LAK run on WMoN2 (#164), ε_biax = +2% in the (10-10) plane finished: average DOS within approximately ±0.2 eV of the Fermi level = 0.448 states/eV per atom, Fermi-surface average of v_F = 7.276 10⁵ m/s